InGaZnO4 (amorphous, quench rate = 270 K/ps), O atom (neighbours Ga at 1.80 Å (which has 4 O), Ga at 1.88 Å (5 O), In at 2.05 Å (6 O)), undefected host, quenched structure no. 4, broadening width 1 eV, energies corrected to reproduce the experimental peak in ZnO
functional: r2SCAN with half a core hole
remark: not checked against measurements; a learned potential made the glass
peak cross-section of the O K-edge absorption (1st of 3 peaks): 1.19 Mb
peak cross-section of the O K-edge absorption (2nd of 3 peaks): 0.89 Mb
peak cross-section of the O K-edge absorption (3rd of 3 peaks): 0.50 Mb